DFT results

We ran HSE06 on orthorhombic BaH2Si [Pnma, No. 62] and found that its theoretical smallest direct band-gap energy Eg,dir is 0.37 eV. We ran HSE06 on orthorhombic GeH3Rb [Pnma, No. 62] and found that its theoretical band-gap energy is 3.33 eV. We ran r²SCAN on L-FOSb and found that its volumetric mass density is 4.91 g/cc, its formation energy with respect to competing phases is 30 meV atom⁻¹ and its cohesive energy (E_coh) is 3.97 eV atom⁻¹. When tetragonal AlO4Ta [I41/amd, No. 141] is calculated with PBE, the enthalpy of formation is -2.81 eV atom⁻¹. We ran HSE06 on Ag2ScInS4 [R-3m] and found that its theoretical band-gap energy is 1.53 eV. We ran r²SCAN on rhombohedral AgC4NaSr [R3m, No. 160] and found that its mean atomic volume is 24.2 Å3/atom. When triclinic Br5NbXe [P-1, No. 2] is calculated with r2SCAN+rVV10, the enthalpy of formation is -0.88 eV atom⁻¹. We ran r²SCAN on tetragonal Al2CuO4 [I41/amd, No. 141] and found that its weight fraction released as O2 in the first step is 4.4 %.